r2SCAN+rVV10 gives the (013) surface of Sc2SbS (Pnma) a work function of 3.87 eV.

r2SCAN+rVV10 gives the (11-22) surface of HfSe (P-6m2) a work function of 3.25 eV.

r²SCAN predicts that a (010)-oriented FeB surface (Cmcm, orthorhombic) has a work function of 4.43 eV. In the lab, FeB (Pnma) shows a work function of 3.6 eV.

r²SCAN predicts that a (110)-oriented CsCl-type ScRh surface has a work function of 3.99 eV.

r²SCAN gives the (101) surface of Nb2Co (I4/mcm) (no spin) a work function of 4.10 eV.

r2SCAN+rVV10 predicts that a (130)-oriented YSc2Te surface (Cmcm, orthorhombic) has a work function of 3.33 eV.

r²SCAN predicts that a (110)-oriented BaCuSn2 surface (Cmcm, orthorhombic) has a work function of 2.73 eV.

r²SCAN gives the (10-10) surface of Sc6MnBi2 (P-62m) a work function of 3.44 eV.

r2SCAN+rVV10 predicts that the (20-21) surface of kotulskite (PdTe) (P63/mmc) has a work function of 4.93 eV.

r²SCAN gives a (001)-oriented Hf8ON2 surface (C2/m, monoclinic) a work function of 3.94 eV.

r²SCAN gives a (211)-oriented Nb3In surface (Pm-3n, cubic) a work function of 4.01 eV.

r2SCAN+rVV10 gives a (10-14)-oriented In3Se surface (R-3m, rhombohedral) a work function of 3.94 eV.

r²SCAN predicts that the (20-3) surface of Zr5O2N5 (C2/m) has a work function of 4.03 eV.

r²SCAN gives a (110)-oriented ordered ScIn0.5Al0.5 surface (Fm-3m, cubic) a work function of 3.80 eV.

r²SCAN gives the (0001) surface of Zr3O2 (R-3c) a work function of 4.10 eV.

r²SCAN gives a (120)-oriented Zr3Si surface (P4_2/n, tetragonal) a work function of 3.63 eV.

r²SCAN predicts that the (42-1) surface of Mn5Ga6 (C2/m) has a work function of 4.40 eV.

r2SCAN+rVV10 gives a (10-10)-oriented NiAs-type TiSb surface (P6_3/mmc, hexagonal) a work function of 4.64 eV.

r²SCAN predicts that a (331)-oriented L21 Pd2MnAl surface has a work function of 4.31 eV.

r2SCAN+rVV10 gives a (010)-oriented Er2GaSe surface (Cmcm, orthorhombic) a work function of 3.20 eV.

r2SCAN+rVV10 predicts that a (131)-oriented RbHg2In4 surface (Cmmm, orthorhombic) has a work function of 3.45 eV.

r²SCAN predicts that a (210)-oriented ordered Hf0.5Zr0.5N surface (P4/mmm, tetragonal) has a work function of 2.43 eV.

r²SCAN predicts that a (130)-oriented Hf3AlC surface (Cmcm, orthorhombic) has a work function of 3.96 eV.

r2SCAN+rVV10 gives the (001) surface of Sc2Mg3 (I4/mmm) a work function of 3.50 eV.